When Al4 Cu2 Ti3(010) surface [C2/m] (d_slab = 8.5 Å) is calculated with r²SCAN, the specific surface energy is 1.85 J m⁻². When Al2 Ga3 In1 N6(10-10) surface [P31m] (d_slab = 4.8 Å) is calculated with r²SCAN, the specific surface energy is 2.23 J m⁻². We ran PET-OMat-S (machine-learned potential) on Mo1 Si1 Zr1(100) surface [Pnma] (d_slab = 6.9 Å) and found that its specific surface energy is 2.62 J m⁻². We ran r²SCAN on Bi2 Cs1 Na5(11-20) surface [P3m1] (d_slab = 10.9 Å) (remark: doubtful: it includes the strain energy of another functional's geometry) and found that its specific surface energy is 0.31 J m⁻².